vdW-DF-C09 run on Cr4Cu2CN [Pmm2], +1.5% uniaxial strain along [001] finished: density of states within about 0.2 eV of the Fermi level = 0.779 states/eV per atom, largest spin moment on one atom = 0.001 μB
GGA-PBEsol run on Ni4PtAl3 [P4/mmm, tetragonal] finished: density of states within about 0.2 eV of the Fermi level = 0.434 states/eV per atom
LDA run on NiCuAl2 [Cmme, orthorhombic], in the IrCuAl2 lattice finished: density of states within about 0.2 eV of the Fermi level = 0.387 states/eV per atom
GGA-PBEsol run on Cu2CdSnTe4 [Pmm2, orthorhombic] finished: density of states within about 0.2 eV of the Fermi level = 0.115 states/eV per atom
LDA run on Mg4Sc5Ni [P4/mmm, tetragonal], under uniaxial strain of +2% in the [001] direction finished: density of states within about 0.2 eV of the Fermi level = 1.034 states/eV per atom, energy relative to the unstrained cell = 0.909 meV/atom, uniaxial stress, positive in tension = 0.715 GPa
GGA-PBEsol run on Pd2CuGe [Fm-3m, cubic], in the Pd2CuSn lattice finished: density of states within about 0.2 eV of the Fermi level = 0.575 states/eV per atom, mean Fermi velocity = 6.006 10⁵ m/s
LDA run on Sc2TaCo [Imm2], -1% biaxial strain in the (010) plane finished: density of states within about 0.2 eV of the Fermi level = 1.018 states/eV per atom, mean Fermi velocity = 2.353 10⁵ m/s
WC run on MoRh8 [I4/mmm], -1% biaxial strain in the (001) plane finished: density of states within about 0.2 eV of the Fermi level = 1.010 states/eV per atom